PBEsol predicts that trigonal SnSiC2 in P3m1 (at the lattice parameters of PbSiC2) has a directionally averaged hole effective mass (harmonic mean) of 0.408 m₀, a Voigt–Reuss–Hill shear modulus of 108.0 GPa, a Young's modulus (Voigt–Reuss–Hill average) of 250.4 GPa, an elastic stiffness coefficient c11 of 279.5 GPa and an elastic stiffness coefficient c12 of 58.32 GPa. When BN (P63/mmc) is measured, the band gap is 6.4 eV (hexagonal, approximate). optB88-vdW gives h-BN in P63/mmc a calculated electronic band gap of 3.36 eV. HSE06@PBE gives trigonal Sn2S3Se in P3m1 (-3.6% (0001) biaxial strain, out-of-plane dimension fixed) a calculated electronic band gap of 0.92 eV. PBE gives orthorhombic NbTa3O10 in Pmm2 (+1.5% [001] uniaxial strain) a volume of 12.8 Å³/atom.